hydrogen-covered silicon (001)-2×1 surface with its in-plane lattice parameter changed by +3.0%, neutral S atom on Si's site, 2.51 nm² cell by r2SCAN+rVV10 (remark: the dopant has lost some of that site's bonds) → mean distance from sulfur in the sixth atomic layer to its bonded host neighbours 2.37 angstrom
clean 2×1 Si(001) with all top-layer sites occupied by antimony, neutral S atom on Si's site, 2.36 nm² cell by r2SCAN+rVV10 → d̄(S–host), fourth layer, under-row site 2.43 angstrom, mean distance from sulfur in the sixth atomic layer to its bonded host neighbours 2.46 angstrom, mean nearest-neighbour S–host distance in the ninth atomic layer 2.46 angstrom
clean (112̄0) surface of GaN, neutral S atom on N's site, 1.14 nm² cell by r2SCAN+rVV10 → mean bond distance from S in the top atomic layer to neighbouring host atoms 2.32 angstrom, d_mean of the S–host bonds, S in the 2nd atomic layer 2.32 angstrom, average S–host bond length for S in the third atomic layer 2.27 angstrom, average sulfur–host bond distance in the fourth atomic layer 2.27 angstrom, d̄_S-host, fifth atomic layer 2.26 angstrom